formula & space group & theory & remark & ΔE_mix vs. C2/m Si2C3 and C2/m Ge2C3 [meV atom⁻¹] \\
\hline
ordered Si1.5Ge0.5C3 & Cm, monoclinic & HSE06 & doubtful: the cell and its end members may not have kept one structure & 5.377 \\
ordered Si0.5Ge1.5C3 & Cm, monoclinic & HSE06 & doubtful: the cell and its end members may not have kept one structure & 2.666 \\
SiGeC3 & Cm, monoclinic & vdW-DF-cx & doubtful: it includes the strain energy of another functional's geometry & 4.663 \\